Computed values

When CrMnY2O6 (space group P21/c) is calculated with r2SCAN+U, the largest atom-resolved magnetic moment is 3.30 μB, the magnetization is 0.00 T and the lowest energy among non-FM spin configurations, referenced to FM is -4 meV per magnetic atom.